crystal; space group; system; method; remark; result
m-phase Hf0.5Zr0.5O2 (P21/c) containing lanthanum at 9.38% and vanadium at 9.38% of all cations; -; stress-free, one quasi-random Hf13Zr13La3V3O64 cell; GGA-PBEsol; not checked against measurements; average high-frequency dielectric constant ε_∞ 5.46
pre-reaction complex of the gas-phase protolysis SiCl(OH)3 + H2O → Si(OH)4 + HCl; -; singlet; ωB97X-D3(BJ); -; "H-Cl internuclear distance for the bond formed in going from reactants to products 4.13 Å; Mayer bond order of the new H–Cl bond made by the reaction 0.00"
SiO2 cluster model Si(OH)2F-OSi(OH)3 in the intermediate state of its Si–O bond-breaking reaction with HF2⁻ in water; -; "6 further explicit waters, etchant at 1 mol/L, associative path; at this point: adduct"; B3LYP-D4/C-PCM; -; Si-O bond distance (bond to the leaving group) 1.650 Å
α-quartz GeO2; -; Pt_i; r²SCAN with HSE06 band edges; "a lower state may be missing; spin-orbit coupling matters here, and is left out; less sure for a partly filled d or f shell; an unsure finite-size correction; the host's gap may be too narrow"; "charge-state transition level (3+/2+) referenced to the VBM 1.06 eV; charge-state transition level (3+/2+) under the CBM 4.42 eV"
adsorbate-free wurtzite-structure ZnO(10-10); -; ordered monolayer of the phosphonic acid C2H7O3P (R-PO(OH)2 → RPO3H* + H*, R = ethyl, H* on a surface anion); optB88-vdW on rev-vdW-DF2 geometries; "not checked against measurements; a small difference, which magnifies errors; at one density or more, a proton has passed between the heads, so the equation gives their average form"; energy change per molecule added on taking the packing density from 2.98 to 3.98 per nm² (negative if energy is released) -2.0 eV
alpha-Ge; -; nearest-neighbor N_Ge–O_i pair, at the measured lattice, charge +1, Cs symmetry; GGA-PBEsol; -; "O–Ge separation averaged over 2 neighbours of the defect's oxygen atom (64-site supercell, single-k-point sampling) 1.784 Å; N–Ge separation averaged over 2 neighbours of the defect's nitrogen atom (64-site supercell, single-k-point sampling) 2.043 Å"
exchange reaction RuF5(g) + BCl3(g) → RuClF4(g) + BCl2F(g); -; -; ωB97X-D3(BJ); -; "Ru–F interatomic distance for the bond that reacts in the first reactant 1.83 Å; Ru–F Mayer bond order in the first reactant (reacting bond) 0.89; Hirshfeld atomic charge on ruthenium in reactant 1 1.02 e; length of the reacting B–Cl bond in the second reactant 1.74 Å; BO_Mayer(B–Cl) of the reacting bond in reactant 2 1.33; boron partial charge in reactant 2 (Hirshfeld scheme) 0.16 e"
amorphous phase of In-Ga-Zn-O with 1:1:4 cation stoichiometry; -; "In atom (bonded to 6 O; 3.54 Å from the defect) at an O vacancy with one H 3.6 Å away (charge -1; as H on metal; the missing O was bonded to 2 In and 2 Zn; the metals nearest to the vacant site are In at 1.8 Å, In at 2.1 Å, Zn at 2.3 Å, Zn at 2.4 Å and In at 3.5 Å)"; HSE06 on r²SCAN geometries; "such values missed their lab check, which had only other elements; a learned potential made the glass; it may ionize in a larger cell; metals trap two of the electrons, and in HSE06 such forms are almost never as stable as charge +1; the sign means little, as η is near 1"; QCC C_Q for In-115 -204 MHz
TiN(001)/amorphous HfO2/TiN(001); -; "N atom (bonded to 6 Ti at 1.97 to 2.46 Å; 2.1 Å from the defect's centre; 4.0 Å into the electrode from the electrode's other outer plane) at interstitial O (3.2 Å into the electrode from the electrode's outer plane) in a stack"; r²SCAN ΔSCF; "atoms' shifts narrowly missed their lab check; one small model of the interface; the stack has a lower, rebuilt form"; "N 1s BE (vs. E_F, calibrated to one measured line) 396.37 eV; N 1s core-level shift relative to the mean binding energy inside the defect-free electrode -0.76 eV"
(101)-oriented α-cristobalite SiO2 with 4.9 single surface silanol groups per square nanometer; -; etch step (*NH)SiF2(CH3) + HF(g) + H2O(g) → *NH2 + H2O(g) + SiF3(CH3)(g) (HF breaking the last Si-N back bond, with H2O as the proton's relay), 1.63 nm² cell; transition-state theory on RPBE//r²SCAN+rVV10; r2SCAN+rVV10 missed its lab check on barriers; "log10 of the rate constant in s⁻¹ for reaction from the adsorbed state at 25 °C -3.6; log10 of the rate constant in s⁻¹ for reaction from the adsorbed state at 250 °C 2.9; log10 of the rate constant in s⁻¹ for reaction from the adsorbed state at 600 °C 6.3"
α-GaN; -; nearest-neighbor Be_Ga–F_i pair, charge -1, spin 1/2, about Cs symmetry, nucleus: F with 1 Be at 1.54 Å, part of the defect, 2.05 Å from the atom with the most spin; HSE; -; "site spin magnetisation (Voronoi-cell integration) 0.102 electrons; PAW-sphere s spin population of the atom 0.006 electrons; l = 1 component of the spin population in the atom's PAW sphere 0.092 electrons"
amorphous ternary oxide containing indium and zinc in a mole ratio of 1 to 3; -; "O atom (bonded to 2 In and 2 Zn; 3.39 Å from the defect) at an O vacancy with one H 3.7 Å away (charge -1; as H on metal; the missing O was bonded to 4 Zn; the metals nearest to the vacant site are Zn at 1.3 Å, Zn at 1.7 Å, Zn at 1.7 Å, Zn at 2.8 Å and In at 3.3 Å)"; r²SCAN; "not checked against measurements; a learned potential made the glass; it may ionize in a larger cell; metals trap two of the electrons, and in HSE06 such forms are almost never as stable as charge +1; includes a lasting rearrangement of the glass; without the cell's charged background, about 0.2 eV higher per unit of positive charge; with the core hole its sign may differ"; "O 1s binding energy shift without final-state effects, relative to the O average in the defect-free film -0.03 eV; initial-state O 1s core-level binding energy shift relative to the same atom in the defect-free structure -0.01 eV"
the reaction Ru(C6H6)(chd)* → Ru(cyclo[CCHCHCHCHCH])(chd)* + H* on Ru(0001) precovered with 7.5 CO per nm²; -; 1.59 nm² cell, chd: 1,3-cyclohexadiene; r²SCAN+rVV10//rev-vdW-DF2; "this method puts whole depositions too far uphill; an adsorbate's ring lies on the surface, and has nearly left its metal"; ΔE_rxn (species adsorbed separately) -1.64 eV
Si-C scission of Si(OH)3-CF3 by HF2⁻ in water, modelling a low-k film before or after plasma exposure; -; 3 further explicit waters, etchant at 1 mol/L, associative path; ωB97M-V/SMD//B3LYP-D4; this method missed its lab check; "ΔE_elec of the reactant complex vs. separated reactants -67.1 kJ mol⁻¹; ΔE_elec of TS1 (Si–F formation, H transfer) vs. separated reactants -51.4 kJ mol⁻¹; electronic energy change on forming the intermediate adduct from the isolated reactants -92.0 kJ mol⁻¹; electronic energy ΔE_el of the second TS (H transfer with rupture of the Si–C bond) referenced to the infinitely separated reactants -6.5 kJ mol⁻¹; electronic energy of the exit-channel complex relative to the separated-reactant asymptote -185.4 kJ mol⁻¹"
gas-phase proton-transfer reaction NiClF + HF → NiF2 + HCl; -; -; PBE0-D3(BJ)//ωB97X-D3(BJ); the same calculation in ωB97M-V missed its lab check on transition metals' reaction enthalpies; molar reaction enthalpy Δ_rH at T = 298 K 51.6 kJ mol⁻¹
wurtzite BeO; -; nearest-neighbor B_Be–B_Be pair, charge -1, C1 symmetry; PBEsol at r²SCAN's lattice; -; "minimum B-O bond distance at the defect site 1.446 Å; mean B–O distance over 2 neighbors of the defect B with the longer nearest-O distance 1.510 Å"
gas-phase WH3(O)F···BH3 adduct formed prior to ligand exchange to WH4(O) and BH2F; -; singlet; r²SCAN-D4//ωB97X-D3(BJ) (ωB97X-V for some structures); not checked against measurements; enthalpy at 298 K with respect to the infinitely separated reactants -141.3 kJ mol⁻¹
amorphous phase of In-Ga-Zn-O with 1:3:2 cation stoichiometry; -; "O atom (bonded to 1 In, 1 Ga and 2 Zn; 3.05 Å from the defect) at an O vacancy (charge +2; the missing O was bonded to 1 In, 2 Ga and 1 Zn; nearest metals In at 2.0 Å, Ga at 2.3 Å, Zn at 2.4 Å, Ga at 2.4 Å and In at 2.7 Å)"; HSE06 on r²SCAN geometries; "such values missed their lab check; a learned potential made the glass; includes a lasting rearrangement of the glass"; NQCC C_Q for ¹⁷O 3.18 MHz
monoclinic ZrO2; -; In_Zr, charge -1, no free-carrier scattering, 1e20 defects/cm³; HSE06 (partly with r²SCAN force constants) + T-matrix and Boltzmann transport; "the same calculation in r2SCAN missed its lab check on dopants that give free carriers; the host's anharmonic force constants fit less well than usual"; mode-averaged phonon scattering rate at 8 THz due solely to defect-induced mass disorder 5.8 ns⁻¹
one Ni adatom on strained Co(0001) (ε_xx = ε_yy = +1.5%); -; -; transition-state theory on RPBE; "not checked against measurements; only a scale, as the barrier is under 3 kT"; surface-diffusion hop rate per path, lowest-barrier direction, 400 °C 2e+11 s⁻¹
vacant O site near the boundary between Al2O3 and GaN(0001); -; 4.8 Å into the amorphous Al2O3 from interface 1, the Ga face, (0001), of GaN against Al2O3; HSE; "one site in one model; one charge is only metastable; includes a wider rearrangement of the stack; the defect moves or rebonds away from this site; a lower structure may be missing; this method missed its lab check"; Fermi level position above the GaN VBM where the stable charge state changes between +2 and +1 4.35 eV
TiN(111), with a full layer of NH in the places of the next N; -; reaction N-H* + Zr(NMe2)4 → N-Zr(NMe2)3* + HNMe2 (first ligand exchange), 0.93 nm² cell; rev-vdW-DF2//r²SCAN+rVV10; "r2SCAN+rVV10 missed its lab check on barriers; a higher saddle may lie on the way; crowded by its periodic images"; "activation energy with respect to the adsorbed reactant 0.57 eV; TS energy vs. separated reactants -0.26 eV; ΔE‡_rev (adsorbed products) 0.62 eV; effective energy barrier including the desorption step (largest climb from any state to any later state) 0.57 eV"
amorphous ternary oxide containing gallium and zinc in a mole ratio of 5 to 1; -; "O atom (bonded to 3 Ga; 2.46 Å from the defect) at an O vacancy (charge 0; the missing O was bonded to 1 Ga and 2 Zn; nearest metals Ga at 1.5 Å, Zn at 1.6 Å, Zn at 2.5 Å, Ga at 3.2 Å and Ga at 3.5 Å)"; LAK on r²SCAN geometries; "such values missed their lab check; a learned potential made the glass"; NQCC C_Q for ¹⁷O 5.44 MHz
fluorine diffusion along the coincidence-site-lattice interface between iridium (111) and titanium-terminated TiN(111); -; matched at 16:13 surface cells, rotated by 13.9°, TiN strained by 0.8% and 0.8%; GGA-PBEsol; "the same calculation in r2SCAN missed its lab check; an idealized interface; metastable, as the host can rebuild around the defect"; "E_m of the F–vacancy complex on Ir sites, ∥ [-101] 3.05 eV; E_m of the F–vacancy complex on Ir sites, ∥ [1-21] 3.05 eV"
Si (Fd-3m) with Cd on 1.56% of the Si sites (7.7×10²⁰ cm⁻³); -; periodic array of neutral dopants, at the undoped r2SCAN lattice, no spin-orbit coupling; TASK on r²SCAN geometries; "not checked against measurements; its carriers are neither clearly free nor bound"; "conduction-band shift ΔE_c relative to the undoped crystal, aligned at the host cores 0.079 eV; Bloch character retained by the conduction band edge 96 %; Cd share of the CB edge 1.4 %; E_c(minority spin) − E_c(majority spin) 0.018 eV"
reaction IrF6* + H* → IrF5* + HF* on Si-terminated IrSi(011) (axes b < a < c) precovered with 10.2 H per nm²; -; 1.57 nm² cell; harmonic transition-state theory on r²SCAN+rVV10//rev-vdW-DF2; "the same calculation in rev-vdW-DF2 missed its lab check on clean surfaces' barriers; the barrier may be too low, as DFT didn't follow the whole path; DFT didn't follow the whole path; may be too fast, as any rise to the separated fragments isn't counted; further bonds break past the saddle"; "log10(k_f/s⁻¹) at 200 °C, per site at unit coverages -6.1; log10(k_f/s⁻¹) at 300 °C, per site at unit coverages -2.5; log10(k_f/s⁻¹) at 400 °C, per site at unit coverages 0.0"
the aqueous cleavage of the Ge-O bond of Ge(OH)-OGeOH (a cluster model of GeO) by OH⁻; -; 3 further explicit waters, etchant at 1 mol/L, associative path; ωB97M-V/SMD//B3LYP-D4; this method missed its lab check; "Gibbs free energy of association of the separated reactants into the reactant complex at 25 °C 18.9 kJ mol⁻¹; first transition-state free energy with respect to infinitely separated reactants (germanium–oxygen bond formation and hydrogen transfer, 25 °C) 18.9 kJ mol⁻¹; G_rel of the 1st intermediate (adduct, T = 25 °C, referenced to separated reactants) -50.2 kJ mol⁻¹; G(TS2, 2 H transfers) − G(separated reactants) at 25 °C 7.4 kJ mol⁻¹; second-intermediate free energy referenced to the free reactants (adduct, 25 °C) -8.1 kJ mol⁻¹; ΔG(TS3, Ge–O cleavage) vs. separated reactants at 25 °C 22.7 kJ mol⁻¹"
Ta2C; P-3m1; one B atom captured by the Ta monovacancy, B next to 1 C and 4 Ta; r²SCAN; -; "smallest ħω of the three localized B modes in a rigid host lattice 38 meV; B vibrational energy ħω (middle of three modes, frozen host lattice) 65 meV; ħω_max of the three B modes (fixed host) 69 meV"
CuCl2 surface with (001) orientation; -; reaction Cu(NMe2)* + Cl* + HNMe2(g) → Cu(NMe2)2* + HCl(g) at a top Cu atom (originally bonded to 4 Cl), 1.67 nm² cell; r²SCAN+rVV10; "not checked against measurements; a lower magnetic state may exist; a state may be metastable; another spin state is close in energy; its electronic state is in doubt"; ligand uptake energy (negative = exothermic) 1.01 eV
a-Si:H with 10 at.% H (H12Si108 model); -; reaction Si-H + HBr → Si-Br + H2 of one molecule with one Si-H bond, at one 1.49 Å bond picked for a low transition state, with the attacked Si bonded to H at 1.49, Si at 2.37, Si at 2.42 and Si at 2.48 Å, and the leaving H to 1 Si; PBE0-D3(BJ) on r²SCAN+rVV10 geometries; "a learned potential made the glass; the highest of 3 saddles; a higher saddle may lie on the way; the gap nearly closes, so one determinant may be unreliable"; theoretical band gap E_g at Γ for the transition structure 1.23 eV
HfZrO4; Pc; Sr on Hf's site next to W on Hf's site, an ordered alloy, in its lowest form at each charge; HSE; "the supercell may bias an open shell's anisotropy; its two charges lie on unlike sites or axes; it may have changed its form; not checked against measurements"; defect level E(-1/-2) − E_v, (001) biaxial strain of +2% 3.925 eV
bond cleavage in CH3OH* yielding CH2OH* and H* on the (110) facet of Mo after preadsorption of 2.3 C5H4Et per nm²; -; 1.75 nm² cell; RPBE//rev-vdW-DF2; any barrier to entering the layer is left out; E_TS − E(gas-phase reactant) 1.26 eV